crystal & symmetry & functional & volume per atom [Å³ per atom] \\
\hline
ordered Mg$_{0.4}$Cd$_{0.6}$S & No. 166 & DFT-r2SCAN & 19 \\
Ni$_3$CoY$_2$Si$_4$ & No. 115 & DFT-PBEsol & 14 \\
Hg2ZnTe3 & Cc & DFT-r2SCAN & 33 \\
ScInAl2N4 & P3m1 & DFT-PBEsol & 13 \\